{"formula": "MnFe4B2P", "sg": "Fmmm, No. 69", "case": "Te_P, on 1 of 4 sublattice sites", "xc": "HSE", "remark": "doubtful: it includes the strain energy of another functional's geometry", "ΔE_sub [eV]": 3.36}